crystal, system, method, remark, average length of the stretching bonds [Å], Cartesian IFC between the bonded atoms in the bond direction [eV/Å²]
"bare α-quartz SiO2(0001) surface, dangling bonds closed by siloxane bridges", "band of the antisymmetric C-H stretch of CH3 bonded to Si (6 modes per cell) at the reacting site after the step SiMe3(NMe2) → SiMe3* + NMe2*, 1.4 nm² supercell", r2SCAN+rVV10, the product may have lower forms, 1.093, 30.3